First-principles data

| crystal | space group | case | theory | remark | result |
|---|---|---|---|---|---|
| the gas-phase protolysis MoH3Cl + H2 → MoH4 + HCl | - | - | transition-state theory with Eckart tunneling on PW6B95-D3(BJ)//ωB97X-D3(BJ) | the same calculation in ωB97M-V missed its lab check on rates | log₁₀ of the rate coefficient in cm³ molecule⁻¹ s⁻¹ at 100 °C in the high-pressure limit -30.7; log₁₀ of the rate coefficient in cm³ molecule⁻¹ s⁻¹ at 200 °C in the high-pressure limit -26.3; log₁₀ of the rate coefficient in cm³ molecule⁻¹ s⁻¹ at 300 °C in the high-pressure limit -23.5; log₁₀ of the rate coefficient in cm³ molecule⁻¹ s⁻¹ at 400 °C in the high-pressure limit -21.5 |
| amorphous multicomponent oxide with In, Ga and Zn cations in a mole ratio of 2:1:3 | - | Ga atom (bonded to 5 O; 3.78 Å from the defect) at interstitial H (charge +1; as a hydroxyl; nearest metals Ga at 2.4 Å, Zn at 2.6 Å, Zn at 2.7 Å, In at 2.7 Å and Ga at 3.0 Å) | r²SCAN | such values missed their lab check; a learned potential made the glass | C_Q(⁷¹Ga) 9.2 MHz; asymmetry parameter of the nuclear quadrupole interaction 0.72 |
| amorphous In-Ga-Zn oxide (In:Ga:Zn = 10:1:1) | - | O atom (bonded to 3 In at 2.04 to 2.15 Å), defect-free, quenched sample 7 | r²SCAN | such values missed their lab check; a learned potential made the glass | oxygen-17 quadrupolar coupling C_Q 5.51 MHz; asymmetry parameter of the nuclear quadrupole interaction 0.14 |
| diffusion of the interstitial F along the (011) twin boundary in MnP-type NiSi | - | - | r²SCAN | not checked against measurements; some host atoms leave their sites in the lowest form; a path might leave an antisite behind | migration barrier along the easiest direction, referenced to bulk 0.04 eV; migration barrier in the easiest direction minus the bulk's, plus the segregation energy -0.54 eV |
| layered hexagonal (held flat) Al0.67Sc0.33N with C on 2.08% of the anion sites and O on 2.08% of the anion sites | - | stress-free, one quasi-random Al32Sc16CN46O cell | r2SCAN+rVV10 | - | average effective coordination number of O 3.7; mean bond distance of O to its bonded neighbours 2.009 Å; average effective coordination number of C 4.8; mean bond distance of C to its bonded neighbours 2.040 Å |
| Si3N4 | No. 159 | α-Si3N4-type structure, in shear on (0001) along [-12-10], other stresses relaxed | RPBE | the indices depend on the axes' setting, which may be turned 180° about c from the usual one | τ_true(γ = 1.4%) 1.72 GPa; τ_true(γ = 3.5%) 4.30 GPa; τ_true(γ = 7%) 8.56 GPa; τ_true(γ = 10.5%) 12.7 GPa; τ_true(γ = 14%) 16.8 GPa; τ_true(γ = 17.5%) 20.6 GPa |
| silicon dangling bond back-bonded to three nitrogen atoms near the interface of Si3N4 on polar Al0.25Ga0.75N faces | - | 1.0 Å into the amorphous Si3N4 from interface 2, the N face, (000-1), of Al0.25Ga0.75N against Si3N4, total charge 0, reaction: Si-H + H′2 → Si-H′ + HH′ | RPBE | one path at one site in one model; not checked against measurements | forward reaction barrier 1.62 eV; reverse barrier 2.33 eV; total-energy change from initial to final state -0.71 eV |
| La-doped InGaZnO4 (R3m, 6.25% of Ga sites, 7.7×10²⁰ cm⁻³) | - | crystal with Ga and Zn in separate layers, periodic array of neutral dopants, at the undoped r2SCAN lattice, no spin-orbit coupling | r²SCAN | not checked against measurements | valence-band shift ΔEv relative to the undoped crystal, aligned at the host cores 0.018 eV; spectral weight retained by the valence band edge 96 %; La-projected weight of the valence-band edge 0.1 %; change in CBM energy due to doping, with the host atom cores as reference 0.098 eV; unfolded weight at the conduction band edge Ec 93 %; La contribution to the conduction band minimum 0.5 % |
| regular Si-Si bond with added H near the interface of SiO2 on Si0.5Ge0.5(001) strained to Si | - | 1.6 Å into the Si0.5Ge0.5 from interface 1 | r²SCAN | one site in one model; a metastable level in HSE06; its depth differs with its charge; the same calculation in HSE06 missed its lab check | Et − Ev (+1/0), Si0.5Ge0.5 0.16 eV; Et − Ev (0/-1), Si0.5Ge0.5 0.09 eV |
| Al(Me-amd)I2* → Al(Me-amd)I* + I* on the Al/Ir-terminated IrAl(110) surface | - | Me-amd: N,N'-dimethylacetamidinate | RPBE//rev-vdW-DF2 | this method puts whole depositions too far uphill; an adsorbate has partly split | reaction energy with each species adsorbed separately -1.16 eV |
| antipolar Pbca phase of Hf0.5Zr0.5O2 with Ba and Ta substituted on 3.12% and 6.25% of the cation sites, respectively | - | stress-free, one quasi-random Zr15Hf14Ta2BaO64 cell | HSE06 on r2SCAN+rVV10 geometries | not checked against measurements | relative energy with respect to the ferroelectric Pca2_1 phase -11.2 meV per formula unit |
| zinc blende InP | No. 216 | P-on-In antisite defect paired with substitutional S on the P site (P_{In}–S_{P}), charge +1, C3v symmetry, local vibrational mode: the 5th highest of 6 found about its light atoms, shared by the defect's P and S, in a phonon gap | r²SCAN | its lab check passed, but had no case like this; further local modes may be missing | ω_harm 221 cm-1; harmonic frequency with ³⁴S substituted for the defect's ³²S 220 cm-1 |
| (101) surface of α-cristobalite SiO2 with 4.9 Q³ silanols/nm² | - | band of the C-N stretch of N bonded to C and Mo (mixed with the Mo-N stretch of N bonded to C and Mo; the higher in wavenumber of 2 such; one mode per cell) at the reacting site after the step O-H* + Mo(NtBu)2(NMe2)2 → O-Mo(NtBu)2(NMe2)* + HNMe2, 1.6 nm² cell | r2SCAN+rVV10 | not checked against measurements; the product may have lower forms | integrated IR absorption intensity per cell, polarised along the surface normal 9.0 km/mol |
| tetragonal PbTiO3 | No. 99 | substitutional Li on the Pb site (Li_{Pb}) | HSE06 | - | shortest Li–O bond length, q = -1 2.01 Å; Li off-site displacement, q = -1 0.96 Å |
| bare Pt(111) | - | Cl atom (in Cl4W; bonded to W; one of 3 alike) of the adsorbed product of the step WCl5 → WCl4* + Cl*, coverage 0.94 per nm² | RPBE ΔSCF on r2SCAN+rVV10 geometries | not checked against measurements; the program warned about the relaxation's electronic state; the product may have lower forms | Cl 2p3/2 binding energy shift relative to Cl bonded to H in gas-phase HCl (work function of the adsorbate-free surface added) -3.75 eV |
| bare GaN(10-10) | - | etch step CF3I(g) → CF3 (on 1 Ga) + I (on 1 Ga), where the CF3 is held only through its F, with no bond from its C to the surface (CF3I breaking its C-I bond), 0.99 nm² cell | r2SCAN+rVV10 | - | E_HOMO − E_vac of the slab before reaction -5.87 eV; pre-reaction lowest unoccupied energy level of the slab with respect to vacuum -3.95 eV; change in outward dipole moment per cell from the initial surface to the transition state -0.22 e Å |